DFT results

We ran r2SCAN meta-GGA on HfZrGe2O8 (space group P2) and found that its volume is 10.7 Å³/atom.

We ran GGA-PBE on WMoN2 (space group Pmm2) and found that its volume is 10.3 Å³/atom.